Calculations on trigonal Cu3ZrTeI5 (space group P3_1, trigonal) with r2SCAN+rVV10 yield an enthalpy of formation of -0.5 eV/atom.
Calculations on CuGaGeSiAs2P2 (space group P1) with HSE06 hybrid DFT yield an enthalpy of formation of -0.2 eV/atom.